First-principles data

solid Be4(NO3)6O, molecular crystal, space group Pa-3, 8 formula units per primitive cell by rev-vdW-DF2 → mean Be-O bond length 1.640 Å, shortest intermolecular O-N contact 2.92 Å, shortest intermolecular O-O contact 2.89 Å, shortest intermolecular N-N contact 3.67 Å, shortest intermolecular O-Be contact 3.44 Å